{"formula": "CuNiCoGe2", "sg": "Pmma", "xc": "DFT (r2SCAN)", "formation energy [eV per atom]": -0.12}
{"formula": "CsSbS2", "sg": "P21/c", "xc": "r2SCAN+rVV10", "formation energy [eV per atom]": -0.89}
{"formula": "Ga2Zr2Sc", "sg": "P4/mbm", "xc": "DFT (r2SCAN)", "formation energy [eV per atom]": -0.62}
{"formula": "Li2CdGe", "sg": "Fm-3m", "xc": "r2SCAN+rVV10", "formation energy [eV per atom]": -0.25}
{"formula": "NaBa4Cd3", "sg": "Pmmm", "xc": "DFT (r2SCAN)", "formation energy [eV per atom]": -0.25}
{"formula": "Zr3O", "sg": "R-3c", "xc": "DFT (r2SCAN)", "formation energy [eV per atom]": -1.52}
{"formula": "Au2SiO3", "sg": "Cmcm", "xc": "DFT (r2SCAN)", "formation energy [eV per atom]": -1.28}
{"formula": "chalcopyrite ZnSiP2", "sg": "I-42d", "xc": "hybrid DFT (HSE06)", "formation energy [eV per atom]": -0.39, "measured": "formation enthalpy -123.9 kJ/mol"}
{"formula": "Zn2Mg4La", "sg": "P42/mnm", "xc": "DFT (r2SCAN)", "formation energy [eV per atom]": -0.19}
{"formula": "Sr3GeO5", "sg": "P4/ncc", "xc": "hybrid DFT (HSE06)", "formation energy [eV per atom]": -2.62}
{"formula": "ThRbF5", "sg": "P21/c", "xc": "PBE0", "formation energy [eV per atom]": -3.98}
{"formula": "NdBa2SbO6", "sg": "R-3", "xc": "DFT (r2SCAN)", "formation energy [eV per atom]": -2.86}
{"formula": "Sn9TiO20", "sg": "C2/m", "xc": "hybrid DFT (HSE06)", "formation energy [eV per atom]": -1.82}
{"formula": "fergusonite NbLuO4", "xc": "DFT (r2SCAN)", "formation energy [eV per atom]": -3.43}
{"formula": "K2NiF4-type RuBa2O4", "xc": "DFT (r2SCAN)", "formation energy [eV per atom]": -2.30}
{"formula": "Ca7Bi3O2", "sg": "Cmmm", "xc": "vdW-DF-cx", "formation energy [eV per atom]": -1.60}